First-principles data

[RPBE ΔSCF on r2SCAN+rVV10 geometries] clean (110) surface of tantalum, C atom (bonded to H and 2 C, and to Ta of the surface; one of 2 alike) of intact adsorbed HfCp(NMe2)3, coverage 0.81 per nm² (remark: its lab check passed, but had no case like this; partly dissociated, with a bond stretched by over 18%): core-level C 1s binding energy (from the Fermi level, calibrated to one measured line) = 284.64 eV
[LAK on r2SCAN geometries] amorphous In-Ga-Zn oxide (In:Ga:Zn = 2:3:1), Ga atom (bonded to 4 O at 1.84 to 1.94 Å), defect-free, quenched sample 4 (remark: such values missed their lab check; a learned potential made the glass): quadrupole coupling C_Q of ⁷¹Ga = 16.2 MHz
[PBEsol on HSE06 geometries] Si, Ga–S complex (Ga_{Si}–S_{Si}), charge 0, spin 1/2, about C3v symmetry, nucleus: Ga with 3 Si at 2.38 Å and 1 S at 2.59 Å, part of the defect, 4.0 Å from the atom with the most spin (remark: probably depends on the cell's size): net spin on the atom (in its Voronoi cell) = 0.024 electrons
[r2SCAN ΔSCF on HSE06 geometries] amorphous SiO2 with an amorphous ZrO2 overlayer, O atom (bonded to 1 Si at 1.63 Å and 2 Zr at 2.20 to 2.26 Å; 4.5 Å from the defect's centre; 0.9 Å into the amorphous ZrO2 from the interface) at an O vacancy (charge 0; 3.1 Å into the amorphous SiO2 from the interface) in a stack (remark: atoms' shifts narrowly missed their lab check; one small model of the interface): core-level O 1s binding-energy shift (relative to the mean line inside the amorphous ZrO2 without the defect) = 0.82 eV